Simulation summary

Mg4S5Zn [C2/m, monoclinic], neutral S monovacancy (V_S) (next to 5 Mg and 1 Zn), 30-atom supercell by GGA-PBE => average outward breathing displacement of the defect's nearest neighbours -0.093 angstrom, greatest distance moved by any host atom 1.240 angstrom